DFT results

[PET-MAD-S 1.6 (machine-learned potential)] InB3N4 [Pm]: average volume per atom = 8.7 A^3/atom
[rev-vdW-DF2] monoclinic La2Lu2S4TeSe [C2]: formation energy = -2.02 eV/atom